Calculated properties

BiTaO4 [P2/c], Zr on Ta's site; the study of a defect (r2SCAN, against HSE06's band edges); energy of formation of the defect with the Fermi energy at the gap centre, in the growth limit that favours it: -0.41 eV
Hf3SnO7 [Pca21, no. 29], Sc at the Hf position (Sc(Hf)); the study of a defect (r2SCAN+rVV10, against HSE06's band edges); energy of formation of the defect with the Fermi energy at the gap centre, in the growth limit that favours it: 0.22 eV